Relaxed structures from a DFT study of an ordered monolayer of the aminosilane C22H49NSi (O-H* + R-SiMe2(NMe2) → O-SiMe2R* + HNMe2, R = octadecyl) on hydroxylated rutile SnO2(110), with 4.7 terminal OH and 4.7 bridging OH per nm²

They can include metastable forms, forms that only their symmetry keeps from distorting, and reference structures, such as a clean host or a free molecule. Many lattices were held, and may come from another functional. Learned potentials proposed many of the starting structures, and made any amorphous part.

A slab (40 C, 96 H, 54 O, 2 Si and 24 Sn atoms), relaxed in rev-vdW-DF2 with the first 45 atoms held:
216
Lattice="7.8635 5.4987 0 -3.8451 5.4987 0 0 0 60" pbc="T T F"
H -3.019 5.641 1
H -0.397 7.474 1
H 2.224 9.307 1
O -0.925 6.793 1.441
O 1.696 8.625 1.441
O 4.318 10.458 1.441
H 0.099 5.422 1.69
H 2.72 7.255 1.69
H 5.341 9.088 1.69
O 0.629 4.676 2.104
O 3.25 6.509 2.104
O 5.871 8.342 2.104
O 0.581 1.953 3.237
O 3.203 3.786 3.237
O 5.824 5.619 3.237
Sn -1.187 7.276 3.388
Sn 1.434 9.109 3.388
Sn 4.056 10.941 3.388
Sn -0.587 3.626 3.462
Sn 2.034 5.459 3.462
Sn 4.655 7.292 3.462
O -1.748 5.299 3.633
O 0.873 7.132 3.633
O 3.495 8.965 3.633
O 0.795 4.442 4.742
O 3.417 6.274 4.742
O 6.038 8.107 4.742
O -0.051 0.072 5.446
O 2.571 1.905 5.446
O 5.192 3.737 5.446
O -1.353 4.724 6.71
Sn -2.531 6.41 6.744
O 1.268 6.557 6.71
Sn 0.09 8.243 6.744
O 3.89 8.39 6.71
Sn 2.711 10.076 6.744
Sn -1.915 2.737 6.799
Sn 0.706 4.57 6.799
Sn 3.328 6.403 6.799
O 0.138 2.592 6.854
O 2.76 4.425 6.854
O 5.381 6.258 6.854
O -3.81 5.448 8.051
O -1.189 7.281 8.051
O 1.433 9.114 8.051
O -1.967 2.819 8.872
O 0.644 4.646 8.875
O 3.274 6.483 8.871
Sn -0.013 0.02 10.131
Sn 2.607 1.851 10.138
O 0.557 1.999 10.065
Sn 5.227 3.688 10.127
O 3.173 3.828 10.067
O 5.795 5.665 10.058
Sn -0.628 3.673 10.216
O -1.798 5.368 10.24
Sn 1.996 5.511 10.188
O 0.818 7.2 10.245
Sn 4.626 7.351 10.199
O 3.438 9.032 10.235
O 0.756 4.507 11.517
O 3.367 6.35 11.507
O 5.976 8.181 11.533
O -0.102 0.156 12.209
O 2.52 1.986 12.247
O 5.133 3.826 12.215
O -1.424 4.798 13.334
O 1.202 6.622 13.35
O 3.853 8.467 13.358
Sn 1.279 0.975 13.54
Sn 3.903 2.805 13.537
Sn 6.522 4.646 13.495
Sn 0.653 4.635 13.593
Sn 3.273 6.485 13.575
O 0.065 2.604 13.703
Sn 5.883 8.324 13.662
O 2.747 4.493 13.752
O 5.351 6.315 13.803
O 1.491 9.076 14.897
O 4.071 10.914 14.892
O 2.639 1.882 14.966
H -3.231 4.667 15.308
H 2.038 8.293 15.289
O 3.017 7.009 15.53
O 0.385 4.729 15.555
O -2.187 3.418 15.677
H -0.494 4.313 15.738
H 2.681 6.251 16.053
H 5.464 6.045 16.368
H 3.814 4.333 16.609
Si 2.647 2.162 16.685
H 2.013 4.554 16.72
H 0.178 1.909 16.772
H 1.143 7.076 16.969
H 3.089 9.56 16.967
C 2.878 3.969 17.057
H -2.855 5.887 17.202
Si 5.316 8.373 17.245
C 1.034 1.481 17.309
H 0.135 5.728 17.438
C 5.464 6.507 17.365
C 0.232 6.816 17.535
C 3.609 9.004 17.76
H 4.614 6.088 17.924
H 6.385 6.204 17.881
H 2.954 8.171 18.051
H 2.976 4.066 18.152
H -0.31 3.538 18.264
H 0.932 1.712 18.383
C -1.371 3.643 18.542
H -1.566 4.728 18.62
H 3.692 9.681 18.628
H 2.415 6.297 18.728
C 0.484 7.168 19.011
H 0.753 8.235 19.124
H 1.282 5.238 19.543
C 1.631 6.287 19.508
H -0.422 7.005 19.628
H 6.317 7.394 19.844
C -1.645 2.995 19.919
H 4.24 6.045 20.128
H 5.16 8.677 20.188
H 1.265 3.148 20.346
C 2.297 6.646 20.83
H 3.345 4.757 20.935
H 2.536 7.729 20.851
C 3.584 5.837 20.995
H 0.508 1.718 21.067
C -0.767 3.467 21.094
H -0.662 4.571 21.066
C 0.621 2.815 21.184
H 6.323 5.712 21.44
H 1.612 6.459 21.677
H 3.38 2.769 21.911
H -1.303 3.239 22.035
H 5.535 4.291 22.135
C 5.707 5.373 22.297
C 4.367 6.106 22.273
H 4.544 7.196 22.377
C 1.321 3.1 22.52
H -1.28 6.823 22.521
H 1.447 4.195 22.643
C 2.68 2.413 22.692
H -3.234 5.323 22.787
H 3.765 5.809 23.153
H 0.652 2.781 23.343
H 3.893 9.326 23.378
H 1.53 7.953 23.483
C 6.481 5.576 23.594
C 4.007 10.405 23.604
H 6.606 6.662 23.781
H 0.792 6.436 24.008
C 3.303 2.643 24.075
H -1.109 4.907 24.192
C 0.847 7.519 24.238
H 3.369 3.732 24.27
H 5.88 5.192 24.442
H -1.815 3.374 24.721
H 2.624 2.238 24.851
C -3.135 5.074 24.938
C -1.743 4.45 24.977
H 3.52 7.59 24.963
H 0.789 0.656 25.176
H 2.841 6.04 25.473
H 0.976 4.476 25.632
C 1.465 7.703 25.627
C 2.876 7.118 25.731
H 4.108 10.133 25.744
H 1.497 8.783 25.875
H 0.284 2.928 26.131
C -1.067 4.605 26.337
C 0.334 4.003 26.4
H 0.812 7.235 26.389
H 5.572 7.166 26.368
H -1.015 5.681 26.596
H 4.9 5.613 26.876
H 3.033 4.033 27.085
H -1.703 4.139 27.115
C 4.949 6.686 27.148
C 3.538 7.278 27.101
H 3.583 8.353 27.367
H 2.343 2.481 27.573
H -0.199 1.173 27.744
C 2.389 3.554 27.849
C 0.986 4.151 27.774
H 2.911 6.798 27.877
H 1.03 5.225 28.042
H 6.967 5.133 28.263
H 5.081 3.59 28.509
H 0.341 3.676 28.537
C 7.04 6.206 28.532
C 5.642 6.826 28.504
H 5.711 7.899 28.773
H 0.558 7.529 28.976
H -1.941 6.128 29.135
C 3.046 3.691 29.223
H 5.016 6.356 29.288
C 0.608 8.594 29.273
H 3.09 4.762 29.505
H -2.683 4.609 29.653
C -0.119 0.838 29.883
C -2.583 5.68 29.918
H 2.41 3.203 29.987
H -0.021 1.909 30.143
H 0.162 5.579 30.55
H 2.295 8.294 30.632
C 1.276 8.713 30.641
H 7.109 5.889 30.671
H 5.195 4.268 30.956
H -0.589 4.057 31.079
C -0.51 5.134 31.302
C -1.887 5.798 31.275
H 0.7 8.176 31.413
H -1.791 6.868 31.541
H -2.532 5.349 32.052
H -0.027 5.237 32.286

A slab (40 C, 96 H, 54 O, 2 Si and 24 Sn atoms), relaxed in rev-vdW-DF2 with the first 45 atoms held:
216
Lattice="-9.0874 1.8329 0 1.2239 -7.3316 0 0 0 60" pbc="T T F"
H -7.037 -5.356 1
H -4.416 -3.524 1
H -1.795 -1.691 1
O -4.943 -4.205 1.441
O -2.322 -2.372 1.441
O -8.788 1.294 1.441
H -3.92 -5.576 1.69
H -1.299 -3.743 1.69
H -7.765 -0.077 1.69
O -3.39 -6.321 2.104
O -0.769 -4.488 2.104
O -7.235 -0.822 2.104
O -7.282 -3.546 3.237
O -4.661 -1.713 3.237
O -2.04 0.12 3.237
Sn -5.205 -3.722 3.388
Sn -2.584 -1.889 3.388
Sn -9.05 1.777 3.388
Sn -1.984 -5.538 3.462
Sn -8.45 -1.872 3.462
Sn -5.829 -0.04 3.462
O -5.766 -5.699 3.633
O -3.145 -3.866 3.633
O -0.524 -2.033 3.633
O -0.602 -4.723 4.742
O -7.068 -1.057 4.742
O -4.447 0.776 4.742
O 1.173 -7.26 5.446
O -5.293 -3.594 5.446
O -2.672 -1.761 5.446
Sn -6.549 -4.588 6.744
O -2.75 -4.44 6.71
Sn -3.928 -2.755 6.744
O -0.129 -2.607 6.71
Sn -1.307 -0.922 6.744
O -6.595 1.058 6.71
Sn -0.691 -4.594 6.799
Sn -7.157 -0.928 6.799
Sn -4.536 0.904 6.799
O -1.259 -6.572 6.854
O -7.725 -2.907 6.854
O -5.104 -1.074 6.854
O -5.207 -3.717 8.051
O -2.586 -1.884 8.051
O -9.052 1.782 8.051
O -3.391 -6.339 8.877
O -0.761 -4.497 8.87
O -7.217 -0.824 8.879
O -7.323 -3.481 10.038
O -4.703 -1.653 10.046
O -2.082 0.183 10.042
Sn 1.193 -7.29 10.127
Sn -5.272 -3.629 10.129
Sn -2.65 -1.796 10.12
Sn -2.046 -5.475 10.193
O -3.214 -3.782 10.24
Sn 0.598 -3.626 10.193
O -0.59 -1.946 10.245
Sn -5.875 0.028 10.23
O -5.836 -5.613 10.276
O -0.651 -4.654 11.485
O -7.121 -0.974 11.549
O -4.507 0.853 11.547
O 1.081 -7.126 12.218
O -5.403 -3.454 12.216
O -2.77 -1.619 12.197
O -2.86 -4.338 13.228
O -0.187 -2.489 13.263
O -6.659 1.152 13.45
Sn -6.619 -4.503 13.522
Sn -0.78 -4.457 13.524
Sn -3.999 -2.644 13.501
Sn -1.381 -0.828 13.51
Sn -3.384 -6.294 13.671
Sn -7.241 -0.838 13.668
O -1.315 -6.467 13.812
O -7.805 -2.847 13.771
O -5.157 -0.964 13.855
O -5.224 -3.681 14.887
O -2.599 -1.856 14.875
O -9.046 1.723 14.896
H -2.02 -2.666 15.235
H -4.643 -4.434 15.279
H -8.554 0.953 15.338
O -1.221 -3.912 15.436
O -3.564 -5.58 15.638
O -7.66 -0.547 15.64
H -1.943 -4.539 15.688
H 0.133 -5.388 16.473
H -7.2 -3.82 16.485
C -8.023 -3.281 16.97
Si -7.631 -1.456 17.065
H -5.284 -0.766 17.115
H -3.478 -2.909 17.153
Si -3.472 -5.428 17.322
H -5.465 -2.483 17.347
H -1.245 -6.371 17.358
H -7.033 1.017 17.518
H -1.888 -3.494 17.688
C -5.853 -1.511 17.694
H -5.703 -4.575 17.818
C -2.964 -3.672 17.759
H -0.455 -1.806 17.783
H -3.575 -0.284 17.877
C -2.126 -6.547 18.002
C -5.207 -5.541 18.001
H -8.061 -3.633 18.018
C 0.293 -2.44 18.285
H -3.265 -3.507 18.808
H -0.249 -3.196 18.878
H -8.249 0.027 18.998
H -5.213 -5.701 19.092
C -5.556 -1.36 19.192
H -1.029 0.163 19.181
H -4.464 -1.445 19.344
C -1.73 -6.257 19.46
H -5.818 -0.342 19.531
H -1.382 -5.21 19.555
H -6.177 -3.382 19.749
H -2.214 -0.907 19.922
C -1.843 0.137 19.93
H -2.606 -6.346 20.133
C -6.235 -2.351 20.147
H -7.311 -2.113 20.234
H -3.647 -2.891 20.709
H -8.405 1.525 20.759
C -0.026 -6.873 21.3
H 0.279 -5.808 21.329
C -5.566 -2.3 21.531
H -4.502 -4.188 21.552
C -4.265 -3.106 21.601
H -0.342 -1.488 21.581
C -0.037 -0.423 21.595
H -5.354 -1.243 21.783
H -1.565 -3.563 22.002
H -2.017 0.338 22.092
H -6.515 0.965 22.15
H -6.259 -2.661 22.312
C -3.418 -2.817 22.84
H -3.131 -1.747 22.838
C -7.171 -5.616 22.898
H -6.891 -4.546 22.92
C -2.158 -3.679 22.932
H -2.444 -4.748 22.976
H -7.424 -0.208 23.106
C -7.139 0.861 23.061
H 0.573 -4.123 23.355
H -4.438 0.44 23.496
H -4.029 -2.961 23.754
H 0.017 -0.27 23.762
C -1.284 -3.331 24.138
H -0.982 -2.268 24.075
H -4.782 -5.045 24.225
H -0.333 -5.268 24.348
C -0.036 -4.203 24.277
C -6.297 1.22 24.282
C -5.045 0.357 24.421
H -5.338 -0.708 24.49
H -6.404 -2.808 24.745
H -2.33 -0.087 24.857
H -1.89 -3.414 25.063
H -6.912 1.126 25.199
H -7.962 -0.936 25.41
H -2.651 -5.543 25.544
C -8.267 -1.997 25.489
C -4.183 0.728 25.624
H -7.328 -3.932 25.744
C -7.025 -2.871 25.661
C -2.944 -0.151 25.778
H -3.253 -1.212 25.858
H -4.314 -3.301 26.124
H -0.232 -0.594 26.23
H 0.2 -3.893 26.405
H -4.794 0.664 26.546
H -5.869 -1.428 26.788
H -0.557 -6.048 26.903
C -6.174 -2.488 26.873
C -4.932 -3.364 27.042
C -2.087 0.223 26.986
H -5.239 -4.425 27.121
C -0.848 -0.654 27.15
H -1.157 -1.714 27.232
H -2.221 -3.803 27.485
H -7.231 0.726 27.587
H -6.793 -2.549 27.79
H -2.704 0.161 27.905
H -3.763 -1.934 28.176
H -7.535 -4.722 28.275
C -4.075 -2.994 28.253
C -2.838 -3.879 28.403
C 0.012 -0.282 28.357
H -3.152 -4.939 28.462
C -7.845 0.659 28.507
H -8.167 -0.398 28.572
H -0.13 -4.339 28.834
H -5.15 0.154 28.924
H -4.689 -3.061 29.172
H -0.601 -0.342 29.279
H -5.414 -5.283 29.65
C -1.977 -3.54 29.619
H -1.659 -2.48 29.564
C -6.974 0.995 29.717
H -1.064 -5.492 29.786
C -0.743 -4.434 29.75
C -5.756 0.079 29.846
H -6.098 -0.971 29.894
H -2.591 -3.623 30.538
H -7.583 0.931 30.639
H -3.299 -5.899 31.034
C 0.109 -4.115 30.977
H 0.451 -3.067 30.962
H -8.087 -2.927 31.031
H -4.006 -0.269 31.111
C -4.886 0.392 31.062
H -0.467 -4.262 31.906
H -5.454 0.264 31.998

A slab (40 C, 96 H, 54 O, 2 Si and 24 Sn atoms), relaxed in rev-vdW-DF2 with the first 45 atoms held:
216
Lattice="7.8635 5.4987 0 -3.8451 5.4987 0 0 0 60" pbc="T T F"
H -3.019 5.641 1
H -0.397 7.474 1
H 2.224 9.307 1
O -0.925 6.793 1.441
O 1.696 8.625 1.441
O 4.318 10.458 1.441
H 0.099 5.422 1.69
H 2.72 7.255 1.69
H 5.341 9.088 1.69
O 0.629 4.676 2.104
O 3.25 6.509 2.104
O 5.871 8.342 2.104
O 0.581 1.953 3.237
O 3.203 3.786 3.237
O 5.824 5.619 3.237
Sn -1.187 7.276 3.388
Sn 1.434 9.109 3.388
Sn 4.056 10.941 3.388
Sn -0.587 3.626 3.462
Sn 2.034 5.459 3.462
Sn 4.655 7.292 3.462
O -1.748 5.299 3.633
O 0.873 7.132 3.633
O 3.495 8.965 3.633
O 0.795 4.442 4.742
O 3.417 6.274 4.742
O 6.038 8.107 4.742
O -0.051 0.072 5.446
O 2.571 1.905 5.446
O 5.192 3.737 5.446
O -1.353 4.724 6.71
Sn -2.531 6.41 6.744
O 1.268 6.557 6.71
Sn 0.09 8.243 6.744
O 3.89 8.39 6.71
Sn 2.711 10.076 6.744
Sn -1.915 2.737 6.799
Sn 0.706 4.57 6.799
Sn 3.328 6.403 6.799
O 0.138 2.592 6.854
O 2.76 4.425 6.854
O 5.381 6.258 6.854
O -3.81 5.448 8.051
O -1.189 7.281 8.051
O 1.433 9.114 8.051
O -1.97 2.82 8.87
O 0.652 4.657 8.872
O 3.263 6.481 8.874
Sn -0.016 0.027 10.125
Sn 2.608 1.855 10.136
O 0.554 2.005 10.054
Sn 5.226 3.686 10.138
O 3.177 3.833 10.062
O 5.792 5.664 10.068
Sn -0.616 3.69 10.197
O -1.804 5.37 10.237
Sn 1.991 5.507 10.214
O 0.822 7.203 10.246
Sn 4.615 7.347 10.185
O 3.438 9.036 10.247
O -1.873 2.685 11.499
O 0.734 4.519 11.537
O 3.373 6.338 11.513
O -0.104 0.176 12.208
O 2.521 1.999 12.219
O 5.131 3.823 12.247
O -1.395 4.809 13.35
O 3.815 8.458 13.316
O 1.196 6.635 13.363
Sn 1.278 0.992 13.505
Sn 6.53 4.649 13.518
Sn -1.977 2.827 13.561
Sn 3.902 2.818 13.556
Sn 3.273 6.472 13.585
O 2.682 4.444 13.722
Sn 0.632 4.658 13.669
O 5.365 6.333 13.731
O 0.098 2.654 13.815
O -3.749 5.413 14.885
O -1.169 7.256 14.91
O 5.291 3.743 14.967
H -3.199 4.617 15.265
H -0.617 6.49 15.313
O -2.297 3.332 15.51
O 3.037 6.575 15.558
O 0.365 5.215 15.675
H 2.143 6.204 15.749
H 5.093 8.105 15.97
H 6.466 6.278 16.471
H 2.867 4.087 16.684
Si 5.314 4.095 16.675
H 4.695 6.484 16.801
H -0.554 2.469 17.041
C 5.596 5.9 17.023
H 3.802 9.125 17.141
H 3.465 2.49 17.181
H 1.196 2.565 17.154
H -2.161 6.034 17.224
C 3.641 3.569 17.267
Si 0.048 4.77 17.282
H 2.861 7.662 17.332
C 0.265 2.938 17.608
C 2.866 8.73 17.572
H -2.358 4.356 17.765
C -1.698 5.231 17.818
H 5.819 5.984 18.101
H 2.24 5.683 18.18
H 3.525 3.851 18.325
H 0.926 6.872 18.335
C 1.169 5.801 18.388
H -1.674 5.569 18.867
H -0.129 1.437 19.121
C 0.184 2.499 19.091
H 4.898 8.013 19.099
C 2.94 8.909 19.104
H 2.306 2.229 19.186
H 0.99 5.487 19.431
H 3.587 6.89 19.438
H 3.238 9.943 19.365
H -0.61 3.056 19.628
H 1.954 8.742 19.582
C 3.954 7.909 19.667
C 1.512 2.609 19.849
H 1.77 3.665 20.046
H 5.88 6.571 20.796
H -0.168 6.91 20.799
H -2.63 6.29 20.985
C 1.596 1.819 21.156
C 4.284 7.978 21.157
H 4.858 8.901 21.373
H 4.442 5.854 21.53
C 5.1 6.746 21.564
C -0.8 7.231 21.65
H 3.358 8.04 21.762
H 0.944 2.262 21.934
H 3.409 2.743 21.924
H 1.392 5.616 22.165
H 7.272 5.355 22.382
H -1.052 5.296 22.577
C -0.567 6.265 22.811
H -1.407 2.205 22.943
C 5.785 6.822 22.925
C 0.919 6.018 23.084
C 6.597 5.564 23.234
H 5.914 4.693 23.299
H 1.427 6.982 23.287
H 3.093 4.329 23.551
H -1.061 6.641 23.728
H 5.037 6.995 23.723
H -2.787 4.224 23.903
H 0.641 4.102 24.045
C 1.175 5.053 24.242
H 0.228 1.045 24.448
C 2.655 4.755 24.476
C 7.426 5.659 24.513
H 3.2 5.703 24.658
C 4.427 9.914 24.778
H 0.943 8.505 24.94
H 3.764 9.029 24.862
H 0.73 5.464 25.17
H -1.05 3.121 25.408
H 6.761 5.848 25.378
H 2.338 2.858 25.465
C 2.901 3.797 25.641
C 4.375 3.464 25.861
H 4.946 4.401 26.015
C -2.572 4.524 26.033
H -1.924 5.42 25.951
C -1.7 3.296 26.286
H 2.64 7.2 26.324
H 5.518 7.898 26.368
H 2.479 4.232 26.569
H 0.69 2.012 26.932
H -3.22 4.704 26.914
H 0.192 7.092 26.897
C 0.773 8.024 27.044
C 2.247 7.675 27.245
H 2.83 8.609 27.374
C -0.837 3.417 27.541
H -0.192 4.315 27.454
H 4.379 5.954 27.714
C 0.037 2.192 27.806
H -0.608 1.296 27.891
H 4.219 2.989 27.968
H 1.934 5.813 28.304
H -1.489 3.6 28.418
C 2.504 6.754 28.437
H -1.487 6.344 28.456
C 3.985 6.429 28.635
H 4.552 7.373 28.755
H 1.564 3.201 28.959
H 6.096 4.677 29.044
C 0.899 2.32 29.062
C -2.1 6.579 29.346
H 2.105 7.224 29.357
H -2.767 5.706 29.493
H 3.677 4.586 29.732
C 4.268 5.518 29.83
H 0.252 2.532 29.936
H 0.22 5.213 29.927
C 5.75 5.167 29.974
H 6.335 6.101 30.061
H -0.503 7.586 30.4
C -1.182 6.725 30.56
C -0.35 5.472 30.837
H 3.912 6.006 30.758
H -1.033 4.62 31.02
H 1.632 8.822 31.109
C 6.047 4.265 31.171
H 3.272 9.504 31.228
H 2.061 1.478 31.455
H 1.329 6.441 31.836
C 0.611 5.623 32.014
H 5.769 4.756 32.118
H 1.192 4.703 32.183
H 0.069 5.856 32.946

A slab (20 C, 50 H, 36 O, 1 Si and 16 Sn atoms), relaxed in rev-vdW-DF2 with the first 30 atoms held:
123
Lattice="-6.4663 3.6658 0 -5.2423 -3.6658 0 0 0 60" pbc="T T F"
H -10.882 0.142 1
H -8.261 1.975 1
O -8.788 1.294 1.441
O -6.167 3.127 1.441
H -7.765 -0.077 1.69
H -5.144 1.756 1.69
O -7.235 -0.822 2.104
O -4.614 1.011 2.104
O -4.661 -1.713 3.237
O -2.04 0.12 3.237
Sn -9.05 1.777 3.388
Sn -6.429 3.61 3.388
Sn -5.829 -0.04 3.462
Sn -3.208 1.793 3.462
O -9.611 -0.2 3.633
O -6.99 1.633 3.633
O -7.068 -1.057 4.742
O -4.447 0.776 4.742
O -5.293 -3.594 5.446
O -2.672 -1.761 5.446
O -9.216 -0.775 6.71
Sn -10.395 0.911 6.744
O -6.595 1.058 6.71
Sn -7.773 2.744 6.744
Sn -7.157 -0.928 6.799
Sn -4.536 0.904 6.799
O -5.104 -1.074 6.854
O -2.483 0.759 6.854
O -9.052 1.782 8.051
O -6.431 3.615 8.051
O -7.226 -0.838 8.875
O -4.601 0.998 8.872
O -4.699 -1.659 10.046
O -2.079 0.178 10.044
Sn -5.27 -3.634 10.13
Sn -2.646 -1.801 10.128
Sn -8.501 -1.811 10.208
O -9.678 -0.122 10.247
Sn -5.871 0.025 10.194
O -7.053 1.712 10.255
O -7.119 -0.978 11.514
O -4.498 0.83 11.527
O -5.399 -3.464 12.22
O -2.753 -1.644 12.21
O -9.311 -0.7 13.256
O -6.647 1.16 13.359
Sn -3.99 -2.677 13.508
Sn -1.371 -0.841 13.529
Sn -7.242 -0.816 13.581
Sn -4.604 0.999 13.636
O -5.172 -1.004 13.82
O -2.528 0.837 13.795
O -9.058 1.763 14.879
O -6.417 3.6 14.912
H -8.496 0.95 15.261
H -5.885 2.855 15.351
O -7.708 -0.305 15.513
O -4.79 1.523 15.623
H -8.408 -0.947 15.785
H -5.157 -1.539 16.705
H -1.951 1.088 16.657
H -2.434 -0.606 16.877
Si -4.438 0.816 17.124
C -2.606 0.422 17.231
C -5.345 -0.772 17.474
H -6.428 -0.62 17.555
H -9.027 0.16 17.752
H -5.918 2.517 18.174
H -2.284 0.479 18.284
H -4.97 -1.163 18.437
C -4.924 2.096 18.428
C -9.16 -0.439 18.675
H -8.164 -0.868 18.899
H -8.264 2.053 19.012
H -5.078 1.531 19.371
H -4.074 -2.716 19.584
C -9.548 0.514 19.806
C -8.525 1.634 20.001
H -1.282 0.639 20.06
H -7.585 1.213 20.404
H -3.499 -0.499 20.502
H -9.673 -0.056 20.748
C -2.549 -0.902 20.906
H -6.189 -0.675 21.008
C -1.547 0.242 21.06
H -8.283 -1.932 21.536
H -0.601 -0.145 21.482
C -7.308 -2.281 21.931
H -2.799 -1.308 21.907
C -6.346 -1.097 22.022
H -5.741 1.628 22.039
H -5.353 -1.453 22.357
H -7.834 0.351 22.641
C -6.833 0.004 22.964
H -2.273 1.002 22.95
H -10.549 0.267 23.081
C -5.884 1.199 23.051
H -4.883 0.852 23.373
H -7.378 2.632 23.684
H -6.975 -0.423 23.977
C -6.373 2.291 24.002
H -3.666 -1.094 24.135
C -10.675 -0.173 24.09
H -9.667 -0.516 24.396
H -5.708 -2.428 24.753
H -6.51 1.859 25.014
C -4.696 -2.759 25.056
C -3.77 -1.545 25.142
H -3.225 1.181 25.205
H -2.755 -1.874 25.433
H -5.279 -0.157 25.828
H -4.813 -3.2 26.066
C -4.263 -0.482 26.122
H -8.078 -0.165 26.244
C -3.349 0.741 26.215
H -2.337 0.423 26.532
H -4.883 2.121 26.85
H -4.369 -0.935 27.128
C -8.203 -0.622 27.24
C -3.869 1.817 27.169
H -7.198 -0.891 27.606
H -8.611 0.15 27.912
H -3.986 1.38 28.179

A slab (20 C, 50 H, 36 O, 1 Si and 16 Sn atoms), relaxed in rev-vdW-DF2 with the first 30 atoms held:
123
Lattice="5.2423 3.6658 0 -3.8451 5.4987 0 0 0 60" pbc="T T F"
H -3.019 5.641 1
H -0.397 7.474 1
O -0.925 6.793 1.441
O 1.696 8.625 1.441
H 0.099 5.422 1.69
H 2.72 7.255 1.69
O 0.629 4.676 2.104
O 3.25 6.509 2.104
O 0.581 1.953 3.237
O 3.203 3.786 3.237
Sn -1.187 7.276 3.388
Sn 1.435 9.109 3.388
Sn -0.587 3.626 3.462
Sn 2.034 5.459 3.462
O -1.748 5.299 3.633
O 0.874 7.132 3.633
O 0.795 4.442 4.742
O 3.417 6.274 4.742
O -0.051 0.072 5.446
O 2.571 1.905 5.446
O -1.353 4.724 6.71
Sn -2.531 6.41 6.744
O 1.268 6.557 6.71
Sn 0.09 8.243 6.744
Sn -1.915 2.737 6.799
Sn 0.706 4.57 6.799
O 0.138 2.592 6.854
O 2.76 4.425 6.854
O -3.81 5.448 8.051
O -1.189 7.281 8.051
O 0.651 4.659 8.872
O 3.262 6.487 8.875
O 0.55 2 10.034
Sn -0.015 0.024 10.126
Sn 2.6 1.859 10.133
O 3.173 3.836 10.062
Sn -0.621 3.682 10.19
Sn 1.992 5.515 10.213
O 0.813 7.204 10.25
O -1.801 5.37 10.251
O -1.86 2.68 11.518
O 0.748 4.487 11.524
O -0.106 0.182 12.21
O 2.474 2.015 12.223
O 1.191 6.618 13.241
O -1.392 4.81 13.388
Sn 1.263 0.981 13.542
Sn 3.898 2.808 13.496
Sn 0.657 4.65 13.627
Sn 3.256 6.497 13.591
O 0.088 2.656 13.828
O 2.73 4.481 13.768
O -1.146 7.262 14.905
O 1.441 9.081 14.891
H -0.593 6.517 15.32
H 1.982 8.265 15.275
O 2.764 6.963 15.526
O 0.526 5.209 15.607
H 2.059 6.31 15.776
H 1.045 2.253 16.642
H -0.74 2.363 16.671
C 0.183 2.705 17.154
Si 0.33 4.565 17.165
H -2.097 5.194 17.306
H 3.452 3.797 17.571
C -1.171 5.457 17.84
H -1.023 6.547 17.763
H 2.272 5.958 18.012
H 0.193 2.335 18.193
C 1.788 5.005 18.3
C 2.841 3.903 18.49
H 2.335 2.931 18.632
H -1.311 5.227 18.906
H 1.382 8.229 18.907
H 1.313 5.213 19.283
H -0.924 1.402 19.57
C 3.766 4.118 19.689
C 0.914 8.47 19.882
H -1.893 3.604 20.103
H 0.371 7.554 20.191
H -2.683 6.026 20.548
H 3.154 4.242 20.604
C -3.224 5.121 20.891
H 0.42 3.008 21.048
C -2.221 3.984 21.089
H -0.53 5.29 21.43
H 2.522 6.791 21.58
C -0.998 4.403 21.905
H -3.671 5.396 21.865
H 2.66 2.299 22.118
C 0.051 3.303 22.051
H -0.422 2.394 22.475
H 1.719 4.61 22.494
C 1.232 3.713 22.928
H -1.322 4.74 22.909
C 2.273 2.61 23.108
H 1.009 7.083 23.231
H 1.784 1.711 23.535
H 3.936 3.914 23.569
H 0.858 4.028 23.921
C 3.438 3.025 24.004
C 0.624 7.417 24.213
H 3.214 6.417 24.308
H -2.967 5.071 24.666
H 0.127 6.531 24.656
H 3.048 3.354 24.986
C 1.791 7.84 25.103
C 2.838 6.745 25.297
H 0.189 2.084 25.372
H -0.75 4.408 25.715
H 2.358 5.854 25.747
H 1.403 8.159 26.09
C -1.227 3.515 26.167
C -0.174 2.426 26.361
H -1.404 6.917 26.426
H 1.485 3.759 26.73
H -0.644 1.539 26.832
C 1.018 2.876 27.207
H -1.603 3.843 27.156
C 2.063 1.778 27.397
H -2.211 6.408 27.923
H 2.927 2.132 27.983
H 0.655 3.222 28.193
